According to GGA-PBEsol, Pd7InGe2 (space group I4/mmm) has a density of states within about 0.2 eV of the Fermi energy of 0.297 states/eV per atom, a shear modulus (VRH average) of 53.83 GPa, a Young's modulus (Voigt–Reuss–Hill average) of 145.9 GPa, an elastic stiffness coefficient c11 of 224.8 GPa, an elastic stiffness coefficient c12 of 149.5 GPa and an elastic stiffness coefficient c13 of 132.1 GPa.
According to HSE, orthorhombic Au5Ag(010) surface (space group Cmmm) (12.4 Å film) has a density of states within about 0.2 eV of the Fermi energy of 0.252 states/eV per atom.
At the GGA-PBEsol level, the (100) surface of InAlAsSb (space group Pmmn) (7.5 Å film) (remark: doubtful) shows a density of states within about 0.2 eV of the Fermi energy of 0.457 states/eV per atom.
According to HSEsol, the (100) surface of Au3GeSb (space group P-1) (8.5 Å film) has a density of states within about 0.2 eV of the Fermi energy of 0.279 states/eV per atom.
At the AM05 level, tetragonal WCu4Al3(110) surface (space group P4/mmm) (9.7 Å film) (remark: doubtful) shows a density of states within about 0.2 eV of the Fermi energy of 0.272 states/eV per atom.
At the HSE level, tetragonal Pd5Zn2Al (space group I4/mmm) shows a density of states within about 0.2 eV of the Fermi energy of 0.217 states/eV per atom.
At the r2SCAN+D3(BJ)+SOC level, orthorhombic Ta5Ru6Cu(001) surface (space group Immm) (19.7 Å film) shows a density of states within about 0.2 eV of the Fermi energy of 0.513 states/eV per atom.
At the N12 level, tetragonal MgAgSn (space group I4/mmm) (remark: doubtful) shows a density of states within about 0.2 eV of the Fermi energy of 0.362 states/eV per atom.
At the GGA-PBEsol level, the (10-10) surface of Y3Pt2AuZn3 (space group P-62m) (12.6 Å film) shows a density of states within about 0.2 eV of the Fermi energy of 0.705 states/eV per atom.
At the optPBE-vdW level, the (100) surface of Nb5W2 (space group I4/mmm) (6.4 Å film) shows a density of states within about 0.2 eV of the Fermi energy of 1.212 states/eV per atom.
At the DFT-LDA level, a slab cut parallel to the (001) plane of AuAg4 (about 10 Å thick ({100} on the underlying cubic axes)) shows a density of states within about 0.2 eV of the Fermi energy of 0.241 states/eV per atom.
According to GGA-PBEsol, rhombohedral Mg3Ni2In2(10-11) surface (space group R-3m) (11.5 Å film) has a density of states within about 0.2 eV of the Fermi energy of 0.477 states/eV per atom.